Computed values

1. LiBaMnO3 [Cmcm]: r2SCAN+U (remark: without LO-TO splitting) top zone-centre optical mode 621 cm-1
2. CuInF5 [C2/c]: r2SCAN (remark: without LO-TO splitting) top zone-centre optical mode 586 cm-1
3. niobium(III) oxide [C2/c]: r2SCAN (remark: without LO-TO splitting) top zone-centre optical mode 610 cm-1
4. MgAlO(PO4) [P21/c]: r2SCAN (remark: without LO-TO splitting) top zone-centre optical mode 1218 cm-1